Simulation summary

rutile SnO2 in P42/mnm, S on O's site, neutral | r2SCAN | smallest eigenvalue of the on-site force-constant matrix of S 4.0 eV/Å² | on-site IFC of S (intermediate axis) 18.3 eV/Å² | on-site force constant of S along the stiffest direction 32.2 eV/Å²
Ti4/Ag(111), most stable structure located, not reacted with the substrate | PBEsol (remark: the same calculation in r2SCAN+rVV10 missed its lab check) | energy per atom to break the cluster up completely into isolated adatoms on the surface 1.19 eV | dissociation energy for loss of one atom as an isolated adatom 1.55 eV | formation energy per metal atom (reference: bulk metal) 1.55 eV | energy released per atom on forming the adsorbed cluster from free gas-phase atoms (positive if exothermic) 4.28 eV | splitting energy into 2-atom + 2-atom adsorbed clusters 1.79 eV
amorphous Al2O3 between Mo(110) electrodes with 6.2 more O per nm², Mo atom (bonded to 1 O at 2.47 Å, 1 Cl at 2.48 Å and 9 Mo at 2.53 to 3.23 Å; bonded to the added Cl; in the electrode's outer plane) at interstitial Cl (2.2 Å into the amorphous Al2O3 from the electrode's outer plane) in a stack | PBEsol ΔSCF on r²SCAN geometries (remark: atoms' shifts narrowly missed their lab check; one small model of the interface; the stack has a lower, rebuilt form; includes a wider rearrangement of the stack) | Mo 3d binding energy shift with respect to the same atom without the defect -0.38 eV | Mo 3d core-level shift in the initial-state approximation, with respect to the same atom in the absence of the defect -0.37 eV | final-state contribution to the Mo 3d core-level shift relative to the same atom without the defect -0.01 eV
the aqueous cleavage of the Si-F bond of Si(OH)3-F by water, no further explicit waters, etchant at 1 mol/L, associative path | ωB97M-V/C-PCM//B3LYP-D4 (remark: this method missed its lab check) | ΔG<sub>RC</sub> relative to isolated reactants (T = 25 °C) 4.0 kJ mol⁻¹ | free energy ΔG of the reaction intermediate referenced to infinitely separated reactants (adduct, 25 °C) 40.0 kJ mol⁻¹ | Gibbs free energy of TS2 (Si–F bond cleavage with H transfer) relative to the separated reactants at 25 °C 132.6 kJ mol⁻¹ | G(product complex) − G(separated reactants) at 25 °C 36.4 kJ mol⁻¹
the reaction C6H6* → cyclo[CCHCHCHCHCH]* + H* on Ru/Si-terminated CsCl-type RuSi(110) precovered with 14.4 Si per nm², 0.97 nm² cell | RPBE//rev-vdW-DF2 (remark: not checked against measurements; the surface itself rearranges) | surface reaction energy ΔE, each adsorbate in its own cell -0.27 eV
C-type Y<sub>2</sub>O<sub>3</sub>, Si–H complex (Si<sub>Y</sub>–H<sub>i</sub>), q = 0, point group C3 | HSE06 at r²SCAN's lattice (remark: the structure may be metastable in r2SCAN) | length of the defect's Si-H bond 1.452 Å
(0001)-oriented β-Si<sub>3</sub>N<sub>4</sub> with 6.0 F per nm² and 6.0 NH per nm², surface F atom (bonded to Si, and to Al of the adsorbate; level with the adsorbate-free surface's top heavy atom) beside intact adsorbed AlMe2Cl, adsorption density 0.67 nm⁻² | r²SCAN+rVV10 | F-Si bond distance 1.64 Å | bond length between surface F and adsorbate Al 1.97 Å
NH<sub>2</sub>/H-terminated Si(100)-(2×1) (one of each per dimer, all NH<sub>2</sub> on the same side of the dimer row), band of the rock of NH2 bonded to Si (4 modes per cell) at the reacting site before the step N-H* + HfCl4 → N-HfCl3* + HCl, cell area 1.2 nm² | PBEsol (remark: not checked against measurements) | infrared intensity per cell for polarization perpendicular to the surface 0.0 km/mol
amorphous In-Ga-Zn-O (In:Ga:Zn = 1:4:1), Zn atom (bonded to 4 O; 2.58 Å from the defect) at interstitial H (charge -1; as a hydroxyl; nearest metals Ga at 2.3 Å, Zn at 2.6 Å, Ga at 2.6 Å, In at 2.8 Å and Zn at 2.9 Å) | r2SCAN (remark: not checked against measurements; a learned potential made the glass; metals trap two of the electrons, and in HSE06 such forms are almost never as stable as charge +1; includes a lasting rearrangement of the glass; without the cell's charged background, about 0.2 eV higher per unit of positive charge; with the core hole its sign may differ) | Zn 1s XPS binding energy shift (initial-state approximation) referenced to the mean of all Zn sites in the defect-free film 0.44 eV | change in the atom's initial-state Zn 1s binding energy on introducing the defect 0.31 eV
substitutional Sn on the Mo site in amorphous Mo<sub>2</sub>C, unweighted average over sites | PBEsol on r²SCAN geometries (remark: not checked against measurements; a learned potential made the glass; some hops differ from the host atom's; only 2 sites gave a value; sites were chosen for an easy hop of the host's atom) | vacancy-assisted diffusion activation energy measured from the Mo self-diffusion value (difference of migration barriers, less the binding to the vacancy) -1.09 eV
Sn-doped BAs (F-43m, 6.25% of B sites substituted, 2.3×10²¹ cm⁻³), periodic neutral impurities, r2SCAN lattice of the undoped host, spin-orbit coupling neglected | LAK on r²SCAN geometries (remark: the same calculation in HSE06 missed its lab check) | optical mass for the same number of electrons added to the frozen bands of the undoped host 0.419 m_0 | unscreened free-carrier plasma energy from rigid filling of the undoped host's conduction bands to the same electron concentration 2.74 eV
wurtzite GaN co-doped with Li (4.17% of cation sites) and Hf (8.33% of cation sites), stress-free, single Ga<sub>42</sub>Hf<sub>4</sub>Li<sub>2</sub>N<sub>48</sub> special quasirandom structure, lowest-barrier path found without constraints for polarization reversal in 48 formula units | LDA (remark: not checked against measurements) | ferroelectric switching barrier 96.2 meV per formula unit